Computed values

formula; symmetry; method; remark; result
Na3FeSiCO7; P2_1/m; DFT-r2SCAN; not the ground state; average nearest-neighbor distance around Fe (CN = 6) 2.067 angstrom
Na4Zn2FeCuF12; Cm; DFT-PBEsol; -; "average nearest-neighbor distance around Fe (CN = 6) 2.025 angstrom; average nearest-neighbor distance around Cu (CN = 6) 2.098 angstrom"